Q: What does PBEsol give for the Σ99 (771)[1-10] symmetric tilt grain boundary in rock-salt TiN (remark: not checked against measurements; a lower structure may exist)?
A: The work of separation per unit area is 3.10 J m-2.

Task: estimate the PBEsol result for the Σ43 (761)[-111] symmetric tilt grain boundary in bcc Ta (remark: not checked against measurements; may depend on the cell's size).
Answer: work of separation per unit area 4.50 J m-2

Task: estimate the HSE06 result for the (101) TB in monoclinic HfO2 (remark: not checked against measurements).
Answer: work of separation per unit area 2.78 J m-2

Q: What does PBEsol give for the hcp Ru(0001)/7 C atoms per nm²/hcp Ru(0001) junction (listed from the bottom up, close-packed rows parallel) (remark: the same calculation in r2SCAN missed its lab check; an idealized interface)?
A: The W_sep at the weakest cut is 5.20 J m-2.

Task: estimate the r²SCAN result for the Σ3 (110)/(114)[1-10] asymmetric tilt grain boundary in bcc Nb (remark: not checked against measurements).
Answer: work of separation per unit area 3.69 J m-2

Task: estimate the PBEsol result for the (31-43)-twin boundary in WC-prototype MoP (remark: not checked against measurements).
Answer: work of separation per unit area 3.23 J m-2

Task: estimate the r²SCAN result for the Σ17 (410)[001] symmetric tilt grain boundary in L12 Al3Sc (remark: not checked against measurements).
Answer: work of separation per unit area 2.25 J m-2

Task: estimate the r²SCAN result for the Σ43 (761)[-111] symmetric tilt grain boundary in bcc W (remark: not checked against measurements).
Answer: work of separation per unit area 5.21 J m-2